First-principles data

Crystal	System	Method	Remark	¹⁷O quadrupolar coupling constant C_Q [MHz]
amorphous oxide of In and Zn in the atomic ratio 2:1	O atom (bonded to 4 In; 2.78 Å from the defect) at an O vacancy holding two H (charge 0; as two H on metals; the missing O was bonded to 4 In; nearest metals In at 1.9 Å, In at 2.1 Å, In at 2.4 Å, In at 2.6 Å and In at 3.4 Å)	LAK on r2SCAN geometries	such values missed their lab check; a learned potential made the glass	-2.51
melt-quenched amorphous InGaZnO$_{4}$ (quench rate 3 K/ps)	O atom (bonded to 2 Ga and 2 Zn; to 1 Ga and 2 Zn without the defect; 2.81 Å from the defect) at an O vacancy holding two H (charge +2; as one H on metal and a hydroxyl; the missing O was bonded to 2 In and 2 Zn; nearest metals In at 2.1 Å, In at 2.1 Å, Zn at 2.2 Å, Zn at 2.5 Å and Ga at 3.4 Å)	HSE06 on r2SCAN geometries	such values missed their lab check; a learned potential made the glass	1.77
amorphous oxide of In and Ga in the atomic ratio 2:1	O atom (bonded to 3 In and 1 Ga; 3.63 Å from the defect) at interstitial H (charge -1; as a hydroxyl; nearest metals Ga at 2.4 Å, In at 2.7 Å, In at 2.8 Å, Ga at 2.8 Å and In at 3.0 Å)	LAK on r2SCAN geometries	such values missed their lab check; a learned potential made the glass; it may ionize in a larger cell; metals trap two of the electrons, and in HSE06 such forms are almost never as stable as charge +1	3.12
amorphous oxide of In and Zn in the atomic ratio 1:2	O atom (bonded to 1 In and 3 Zn; 3.39 Å from the defect) at interstitial H (charge +1; as a hydroxyl; nearest metals Zn at 2.2 Å, Zn at 2.5 Å, In at 2.6 Å, In at 2.6 Å and In at 2.8 Å)	HSE06 on r2SCAN geometries	such values missed their lab check; a learned potential made the glass	1.94